DFT results

Crystal & Space group & System & Method & Remark & Result \\
\hline
TaWSe4 & P-6m2 & -0.75% uniaxial strain along [11-20] & PBE+D3(BJ) & - & density of states N(E) averaged over approximately E$_{F}$ ± 0.2 eV 0.417 states/eV per atom; strain energy E$_{s}$ 0.659 meV per atom; uniaxial stress (+ tensile, − compressive) -1.249 GPa \\
Sr2PdZnSi6 & Cm & at 20 GPa & MS2 & - & density of states N(E) averaged over approximately E$_{F}$ ± 0.2 eV 0.201 states/eV per atom \\
LaAu & No. 63 & under 0.5 GPa & WC & - & density of states N(E) averaged over approximately E$_{F}$ ± 0.2 eV 0.715 states/eV per atom; mean magnitude of the group velocity on the Fermi surface 4.466 10⁵ m/s \\
BaHfAl$_{4}$ & No. 216 & under biaxial strain of +2% in the (111) plane & GGA-PBE & - & density of states N(E) averaged over approximately E$_{F}$ ± 0.2 eV 0.719 states/eV per atom; strain energy E$_{s}$ 5.477 meV per atom; ⟨σ$_{∥}$⟩ (tension positive) 2.031 GPa \\
TiNiSi2 & P4/mmm & +1.5% biaxial strain in the (110) plane, other dimensions held & GGA-PBEsol & - & density of states N(E) averaged over approximately E$_{F}$ ± 0.2 eV 0.497 states/eV per atom; mean magnitude of the group velocity on the Fermi surface 4.039 10⁵ m/s; strain energy E$_{s}$ 6.551 meV per atom; ⟨σ$_{∥}$⟩ (tension positive) 5.660 GPa \\
V$_{3}$Sb & No. 223 & in the Ta$_{3}$Sb lattice & MS2 & doubtful & density of states N(E) averaged over approximately E$_{F}$ ± 0.2 eV 0.584 states/eV per atom \\
hexagonal diplatinum silicide & - & uniaxially strained by -1.5% along [1$\bar{1}$00] & GGA-PBE & - & density of states N(E) averaged over approximately E$_{F}$ ± 0.2 eV 0.199 states/eV per atom \\
MgPbF6 & P4/mmm & at 6 GPa & GGA-PBE & - & density of states N(E) averaged over approximately E$_{F}$ ± 0.2 eV 0.292 states/eV per atom \\
AlBAs$_{2}$ & No. 12 & in the AlBSb$_{2}$ lattice & LDA & - & density of states N(E) averaged over approximately E$_{F}$ ± 0.2 eV 0.414 states/eV per atom \\
zirconium monosulfide & No. 129 & - & GFN1-xTB (tight binding) & - & density of states N(E) averaged over approximately E$_{F}$ ± 0.2 eV 3.601 states/eV per atom; mean magnitude of the group velocity on the Fermi surface 0.799 10⁵ m/s \\
OsFe$_{5}$Pt$_{2}$ & No. 65 & - & GGA-PBE & - & density of states N(E) averaged over approximately E$_{F}$ ± 0.2 eV 1.214 states/eV per atom; spin polarization near the Fermi level -1.94 %; largest local magnetic moment (spin contribution) 2.675 μB \\
fcc platinum & - & - & LDA & - & density of states N(E) averaged over approximately E$_{F}$ ± 0.2 eV 1.777 states/eV per atom; mean magnitude of the group velocity on the Fermi surface 4.413 10⁵ m/s \\
Th$_{3}$Ge$_{2}$ & No. 127 & -2.25% (001) biaxial strain, out-of-plane dimension fixed & GGA-PBEsol & - & density of states N(E) averaged over approximately E$_{F}$ ± 0.2 eV 0.815 states/eV per atom; strain energy E$_{s}$ 18.45 meV per atom; ⟨σ$_{∥}$⟩ (tension positive) -5.397 GPa \\
B2 YRh & - & uniaxially strained by -0.75% along [001] & LDA & - & density of states N(E) averaged over approximately E$_{F}$ ± 0.2 eV 0.526 states/eV per atom; strain energy E$_{s}$ -0.070 meV per atom; uniaxial stress (+ tensile, − compressive) -0.204 GPa \\
PdTa$_{2}$S$_{5}$Se & - & sheet & PW91 & - & density of states N(E) averaged over approximately E$_{F}$ ± 0.2 eV 0.147 states/eV per atom \\
Li$_{2}$PbNAs & No. 123 & - & GGA-PBE & - & density of states N(E) averaged over approximately E$_{F}$ ± 0.2 eV 0.574 states/eV per atom; Hill shear modulus 29.23 GPa; VRH-averaged elastic modulus E 75.50 GPa; elastic modulus C$_{11}$ 106.7 GPa; elastic modulus C$_{12}$ 47.97 GPa; elastic modulus C$_{13}$ 28.28 GPa \\
NbMoGe$_{2}$Si$_{2}$ & No. 22 & - & MS2 & - & density of states N(E) averaged over approximately E$_{F}$ ± 0.2 eV 0.443 states/eV per atom \\
SnSi$_{5}$ & No. 156 & in the GeSi$_{5}$ lattice & GGA-PBEsol & - & density of states N(E) averaged over approximately E$_{F}$ ± 0.2 eV 0.122 states/eV per atom; Hill shear modulus 41.78 GPa; VRH-averaged elastic modulus E 111.2 GPa; elastic modulus C$_{11}$ 164.7 GPa; elastic modulus C$_{12}$ 90.95 GPa; elastic modulus C$_{13}$ 69.31 GPa \\
SbGa$_{2}$BN$_{4}$ & No. 8 & under 5 GPa & r²SCAN & - & density of states N(E) averaged over approximately E$_{F}$ ± 0.2 eV 0.079 states/eV per atom \\
CoFe & R-3m & +1.5% uniaxial strain along [0001], other dimensions held & GGA-PBEsol & doubtful & density of states N(E) averaged over approximately E$_{F}$ ± 0.2 eV 1.206 states/eV per atom; spin polarization near the Fermi level -41.56 % \\
VNbO4 & P-4m2 & - & GGA-PBE & - & density of states N(E) averaged over approximately E$_{F}$ ± 0.2 eV 0.274 states/eV per atom; spin polarization near the Fermi level 84.28 %; largest local magnetic moment (spin contribution) 1.397 μB \\
BaMgBiCl & No. 129 & under 1 GPa & GGA-PBEsol & - & density of states N(E) averaged over approximately E$_{F}$ ± 0.2 eV 0.290 states/eV per atom \\
VWN$_{2}$ & No. 187 & - & r²SCAN & - & density of states N(E) averaged over approximately E$_{F}$ ± 0.2 eV 0.475 states/eV per atom; mean magnitude of the group velocity on the Fermi surface 4.468 10⁵ m/s \\
TaMoS$_{4}$ & - & sheet, uniaxial ΔL/L$_{0}$ = -0.5% along the in-plane direction orthogonal to a shortest lattice vector & PBE+SOC & - & density of states N(E) averaged over approximately E$_{F}$ ± 0.2 eV 0.454 states/eV per atom \\
MgZrH$_{3}$ & No. 63 & - & AM05 & - & density of states N(E) averaged over approximately E$_{F}$ ± 0.2 eV 0.261 states/eV per atom \\
TaMoS$_{2}$Se$_{2}$ & - & sheet & LDA & - & density of states N(E) averaged over approximately E$_{F}$ ± 0.2 eV 0.604 states/eV per atom \\
ordered In$_{0.75}$Ga$_{0.25}$Sb & No. 160 & - & revTPSS & - & density of states N(E) averaged over approximately E$_{F}$ ± 0.2 eV 0.040 states/eV per atom \\
niobium phosphide & No. 187 & - & r²SCAN & - & density of states N(E) averaged over approximately E$_{F}$ ± 0.2 eV 0.190 states/eV per atom; mean magnitude of the group velocity on the Fermi surface 3.587 10⁵ m/s \\
FePtNi$_{2}$ & No. 65 & - & GGA-PBEsol & - & density of states N(E) averaged over approximately E$_{F}$ ± 0.2 eV 1.068 states/eV per atom; mean magnitude of the group velocity on the Fermi surface 2.725 10⁵ m/s; spin polarization near the Fermi level -60.71 %; largest local magnetic moment (spin contribution) 2.904 μB \\
Pd$_{3}$NiGe$_{4}$ & No. 6 & under 7.5 GPa & GGA-PBEsol & - & density of states N(E) averaged over approximately E$_{F}$ ± 0.2 eV 0.262 states/eV per atom \\
rock-salt silicon carbide & - & - & r²SCAN & - & density of states N(E) averaged over approximately E$_{F}$ ± 0.2 eV 0.115 states/eV per atom \\
MnCoTe$_{2}$ & No. 51 & under biaxial strain of -2% in the (001) plane & AM05 & - & density of states N(E) averaged over approximately E$_{F}$ ± 0.2 eV 0.856 states/eV per atom; spin polarization near the Fermi level -0.06 %; largest local magnetic moment (spin contribution) 2.535 μB \\